Computed values

diffusion of the pair of substitutional S and a vacancy on Si sites along the Σ11 (113)[1-10] symmetric tilt grain boundary in fluorite NiSi2
functional: DFT (PBEsol)
remark: not checked against measurements
segregation energy from the same defect in bulk NiSi2 (negative if bound): -1.21 eV